Task: estimate the RPBE ΔSCF on r²SCAN+rVV10 geometries result for a surface Al atom (bonded to 8 Al, and to Cl of the adsorbate; 0.1 Å above the adsorbate-free surface's top heavy atom) beside reacted ClF3 (split into Cl (on Al) and 3 × F (on Al)) on clean Al(111) (adsorbate coverage of 0.91 per nm²) (remark: its lab check passed, but had no case like this; other products may be lower).
Answer: core-level Al 2p3/2 binding energy (from the Fermi level, calibrated to one measured line) 73.07 eV and core-level Al 2p3/2 binding-energy shift (relative to the substrate's own line) 0.43 eV